{"formula": "CoCl", "sg": "P63/mmc, hexagonal", "xc": "r²SCAN+rVV10", "formation enthalpy [eV/atom]": -0.39}
{"formula": "CaYRh2O6", "sg": "Amm2, orthorhombic", "xc": "DFT (r2SCAN)", "formation enthalpy [eV/atom]": -2.17}
{"formula": "Y2Re3Ru", "sg": "Cmcm", "xc": "DFT (r2SCAN)", "formation enthalpy [eV/atom]": -0.24}
{"formula": "YMn2O5", "sg": "Pbam, orthorhombic", "xc": "r²SCAN+U", "formation enthalpy [eV/atom]": -2.67}